| Formula | Symmetry | System | Method | Remark | Volume [Å³ per atom] |
|---|---|---|---|---|---|
| La6GeTe3S2 | C2/m | -1.2% uniaxial strain along [010] | DFT (PBEsol) | - | 29.2 |
| Pt6Mn5Fe | C2/m | - | DFT (PBEsol) | doubtful | 13.9 |